[PBEsol on rescaled r²SCAN geometries] Cu (space group Fm-3m), freestanding 0.62 nm thick membrane with (111) surface orientation, made, 3-atomic-layer slab, ordered H adsorption on the top side at a coverage of 9 × 10¹⁴ atoms/cm² (remark: this method missed its lab check on elements' work functions): electron work function W, mean of the top and bottom sides = 4.89 eV
[RPBE on rescaled r²SCAN geometries] WC (space group P-6m2), free-standing 1.17 nm thick (11-20) film, 8 atomic layers (remark: this method missed its lab check on elements' work functions): electron work function = 4.54 eV
[DFT-r2SCAN] Mo (space group Im-3m), freestanding 1.42 nm thick membrane with (100) surface orientation, made, 9-layer slab (remark: this method missed its lab check on elements' work functions): electron work function = 3.79 eV
[rev-vdW-DF2] CH3 adsorbed on Ru(0001), supercell area of 1.02 nm²: Φ(θ = 1.0 nm⁻²) = 4.92 eV, Δq_Bader per adsorbate (mean, negative for electron gain) at 1.0 nm⁻² = -0.29 e, Φ(θ = 2.9 nm⁻²) = 4.31 eV, Δq_Bader per adsorbate (mean, negative for electron gain) at 2.9 nm⁻² = -0.31 e, Φ(θ = 3.9 nm⁻²) = 4.04 eV, Δq_Bader per adsorbate (mean, negative for electron gain) at 3.9 nm⁻² = -0.32 e
[rev-vdW-DF2] O adlayer on the Ni(111) surface, supercell area of 0.85 nm² (remark: a forced packing, past saturation): Φ(θ = 18.9 nm⁻²) = 7.25 eV, Δq_Bader per adsorbate (mean, negative for electron gain) at 18.9 nm⁻² = -0.64 e
[PBEsol on rescaled r²SCAN geometries] Os (space group P63/mmc), freestanding nanowire (growth direction [10-10], diameter 0.48 nm), 6 atoms per period (remark: this method missed its lab check on elements' work functions): electron work function = 4.67 eV
[DFT-r2SCAN] Ta (space group Im-3m), freestanding nanowire (growth direction [100], diameter 1.52 nm), 33 atoms per period (remark: this method missed its lab check on elements' work functions): electron work function = 4.08 eV
[RPBE on rescaled PBEsol geometries] Co (space group Fm-3m), freestanding 1 nm thick membrane with (111) surface orientation, made, 5-layer slab (remark: this method missed its lab check on elements' work functions): electron work function = 4.81 eV
[PBEsol on rescaled r²SCAN geometries] TiSi2 (space group Fddd), freestanding nanowire (growth direction [001], diameter 0.56 nm), a < b < c setting, 15 atoms per wire unit cell, composition Ti5Si10 (remark: this method missed its lab check on elements' work functions; partly reconstructed from the ideal cut): electron work function = 4.25 eV
[r²SCAN+rVV10] one Mo atom on free-standing graphene with a four-atom hole (one C and its three neighbours), where it lands, in a periodic sheet of 68 atoms: work function Φ from the vacuum level on the atom's side = 4.81 eV
[rev-vdW-DF2] an adlayer of atomic C on Si/Ti-terminated Ti5Si3(0001), 1.44 nm² cell (remark: the surface itself rearranges): Φ(θ = 14.6 nm⁻²) = 5.06 eV, Δq_Bader per adsorbate (mean, negative for electron gain) at 14.6 nm⁻² = -2.09 e
[rev-vdW-DF2] an adlayer of CH3CH(CH3)O on Al-terminated γ-TiAl(110), 1.37 nm² cell (remark: the surface itself rearranges): Φ(θ = 5.1 nm⁻²) = 2.85 eV, Δq_Bader per adsorbate (mean, negative for electron gain) at 5.1 nm⁻² = -0.96 e, Φ(θ = 5.8 nm⁻²) = 3.37 eV, Δq_Bader per adsorbate (mean, negative for electron gain) at 5.8 nm⁻² = -0.91 e